Simulation summary

HSE12s predicts that ZnAu₃Y₄ (110) (P4/mmm, tetragonal) (5.0 Å thin film) has a density of states N(E) averaged over approximately EF ± 0.2 eV of 0.891 states/eV per atom.
LDA gives Rh₃Ir (100) (I4/mmm, tetragonal) (9.5 Å thin film) (remark: doubtful) a density of states N(E) averaged over approximately EF ± 0.2 eV of 1.442 states/eV per atom.
SevenNet-0 (machine-learned potential) predicts that a neutral O vacancy (next to 1 Cd, 1 Mg and 2 Sn) in MgCdSn4O6 (Cm) (36-atom cell, from the pure elements) (remark: doubtful: it includes the strain energy of another functional's geometry) has an energy of formation of 3.35 eV.
PBEsol predicts that RuKTeO₆ (P312, trigonal) (remark: not the ground state) has an average volume per atom of 15.5 Å³ per atom.
r²SCAN+rVV10 gives a Bi-for-Te substitution (Bi_Te) (site 6 of 7) in ScGeSb₃Te₇ (P3m1, trigonal) (1 of 28 replaced) an energy of substitution of 1.02 eV.
LDA predicts that In₂Ni₆C (Fm-3m, cubic) has a density of states N(E) averaged over approximately EF ± 0.2 eV of 0.656 states/eV per atom.
HSE06+D3 predicts that an ultrathin sheet of ordered Hf₀.₄Zr₀.₆S₁.₄Se₀.₆ (Cm, monoclinic) (2 ML) has a computed smallest direct gap of 1.587 eV.
rVV10 gives a sheet of PtSSe (Cm) (1 layer) (remark: doubtful) an ionization potential of 5.84 eV.
r²SCAN+rVV10 gives a neutral Ge-on-Se antisite (Ge_Se) (site 5 of 5) in ordered Sn₀.₆Ge₀.₄Se₂ (P-3m1, trigonal) (supercell size: 45 atoms, reference: pure elements) (remark: doubtful: it relaxed to a cell whose proportions differ from the given one's by over 8%) an energy of formation of 0.48 eV.
HSE06 predicts that Cu₄Pd₅ (110) (I4/mmm, tetragonal) (17.0 Å thin film) (remark: doubtful: it includes the strain energy of another functional's geometry) has a surface formation energy of 1.45 J m⁻².
HSE06 predicts that a neutral Ta vacancy (14-fold site) in Ta3Ni2 (I4/mmm) (25-atom cell, Ta-rich) (remark: doubtful: it includes the strain energy of another functional's geometry) has an energy of formation of 3.57 eV.
PBEsol predicts that ZnCdSn2O6 (R32) has a ΔHf of -1.52 eV atom⁻¹.
r2SCAN gives a Pd-for-Cu substitution (Pd_Cu) (next to 4 Ag and 8 Al) in Al₁₂Cu₃Ag (Fmmm, orthorhombic) (1 of 6 replaced) a density of states N(E) averaged over approximately EF ± 0.4 eV of 0.284 states/eV per atom.
GW (G0W0@r²SCAN) predicts that Co₂NbScSb₂ (010) (Pmn2₁, orthorhombic) (8.4 Å thin film) (remark: doubtful: the gap is so narrow that the bands may be crossed or inverted) has a computed smallest direct gap of 0.125 eV.
vdW-DF predicts that Ag₂Au₄Y (I4/mmm, tetragonal) has a density of states N(E) averaged over approximately EF ± 0.4 eV of 0.450 states/eV per atom.
PBEsol predicts that Pt₅Fe₄ (110) (I4/mmm, tetragonal) (5.7 Å thin film) has a magnetic moment per atom of 1.60 μB/atom.
PBEsol+D3(BJ) predicts that Cu₃AgCa₂P₄ (P-4m2, tetragonal) has a density of states N(E) averaged over approximately EF ± 0.4 eV of 0.286 states/eV per atom.
HSE06 predicts that Bi₂LaSb₂ (010) (Cmcm, orthorhombic) (13.7 Å thin film) has a density of states N(E) averaged over approximately EF ± 0.2 eV of 0.615 states/eV per atom.
PET-MAD-S 1.6 (machine-learned potential) gives Cr₁₆Si₂Al₉ (C2/m, monoclinic) (near configuration) a pair association energy (negative favors association) of 0.315 eV.
Measurements on bulk CoGe2 (phase not stated) find a band gap of 0 eV (metallic, no gap). HSEsol gives CoGe₂ (101) (I4/mcm, tetragonal) (5.6 Å thin film) a computed E_gap of 0.00 eV.
r2SCAN predicts that a neutral Zn-site vacancy (V_Zn) in ZnPtRhHf (I-4m2, tetragonal) (32 atoms/cell) has a density of states N(E) averaged over approximately EF ± 0.4 eV of 0.312 states/eV per atom.
PET-OMat-S+D3(BJ) (machine-learned potential) predicts that ordered In₀.₆Al₀.₄P₀.₆Sb₀.₄ (R3m, rhombohedral) has a lowest optical phonon frequency at Γ (imaginary shown as negative) of 27.81 1/cm.
PBEsol predicts that a neutral Pd-site vacancy (V_Pd) in PdPt₆Mg (Fm-3m, cubic) (32 atoms/cell) has a density of states N(E) averaged over approximately EF ± 0.4 eV of 0.982 states/eV per atom.
r2SCAN predicts that a neutral Ca-site vacancy (V_Ca) in Ca₂BaAs₂O₈ (R-3, rhombohedral) (26 atoms/cell) has an average nearest-neighbor outward relaxation at the defect site of 0.185 angstrom and a displacement d_max of the most displaced host atom of 0.276 angstrom.